{"formula": "Ni/Pt(111) (single adatom, B step, triangular microfacet)", "xc": "PBEsol", "energy at the step's foot relative to the terrace [eV]": -0.724}
{"formula": "a single Sn adatom at an A step (with a square microfacet) of Ag(111)", "xc": "PBEsol", "energy at the step's foot relative to the terrace [eV]": -0.860}
{"formula": "a single Rh adatom at a close-packed step of Au(100)", "xc": "RPBE", "remark": "the adatom is metastable, as it's lower once it enters or rearranges the surface; functionals disagree on its spin", "energy at the step's foot relative to the terrace [eV]": -0.145}
{"formula": "a single Zr adatom at an A step (with a square microfacet) of Os(0001)", "xc": "PBEsol", "energy at the step's foot relative to the terrace [eV]": -1.402}
{"formula": "lone Bi adatom at a square-microfaceted A step on Ti(0001)", "xc": "PBEsol", "energy at the step's foot relative to the terrace [eV]": -0.559}
{"formula": "lone Rh adatom at a square-microfaceted A step on Re(0001)", "xc": "r2SCAN+rVV10", "energy at the step's foot relative to the terrace [eV]": -1.240}
{"formula": "a single Pd adatom at a close-packed step of Ni(100)", "xc": "r2SCAN+rVV10", "energy at the step's foot relative to the terrace [eV]": -0.376}
{"formula": "lone In adatom at a square-microfaceted A step on Hf(0001)", "xc": "r2SCAN+rVV10", "remark": "the slab's magnetism may be an artefact", "energy at the step's foot relative to the terrace [eV]": -0.611}
{"formula": "a single Mn adatom at a B step (with a triangular microfacet) of Ru(0001)", "xc": "PBEsol", "energy at the step's foot relative to the terrace [eV]": -0.608}
{"formula": "Mn/Ir(111) (single adatom, B step, triangular microfacet)", "xc": "PBEsol", "energy at the step's foot relative to the terrace [eV]": -0.791}
{"formula": "single indium adatom at a close-packed step of Mo(110)", "xc": "r2SCAN+rVV10", "remark": "the slab's magnetism may be an artefact", "energy at the step's foot relative to the terrace [eV]": -0.776}
{"formula": "one adsorbed Al atom at a B-type step (triangular microfacet) of Al(111) with an alternating Al–W step edge", "xc": "RPBE", "remark": "the added element's arrangement is assumed", "energy at the step's foot relative to the terrace [eV]": -1.136}